[DFT-PBE] thallium(I) iodide (TlI) in Fm-3m, no. 225, +1% biaxial (001) strain at constant perpendicular cell length: frequency of the lowest Γ-point optical mode (negative values denote imaginary frequencies) = 35.93 cm-1, average high-frequency dielectric constant = 5.375; vs experiment: unstrained TlI (Cmcm): electronic permittivity 7.7 (square of refractive index, labelled sodium D line)
[DFT-PBEsol] Fe2OSe in R-3m, no. 166 (remark: not the ground state): formation energy = -0.35 eV atom⁻¹
[DFT-r2SCAN] PbZrSr2O6 in Amm2, no. 38: formation energy = -2.69 eV atom⁻¹
[DFT-PBEsol] Mg2SiO4 in Fd-3m, -1% biaxial strain in the (001) plane: crystal density = 3.565 g/cc, average nearest-neighbour interatomic distance = 1.782 Å, shortest Mg–neighbor distance in the first coordination shell = 2.048 Å, largest Mg–ligand distance in the first coordination shell = 2.077 Å, perpendicular strain ε⊥ along the (001) normal = 0.701 %; vs experiment: unstrained Mg2SiO4 (ringwoodite (γ), Fd-3m): density 3.559 g/cm³ (single crystal)